Q: What does rev-vdW-DF2 give for ordered Ge0.5Sn0.5PbC [P3m1]?
A: The mean density of states in a window of roughly ±0.2 eV centred on EF is 0.225 states/eV per atom.

Task: estimate the r2SCAN result for Sn2Rb2H5Br [P4/mmm] (cell parameters taken from Rb2Pb2H5Br) (remark: doubtful).
Answer: mean density of states in a window of roughly ±0.2 eV centred on EF 0.051 states/eV per atom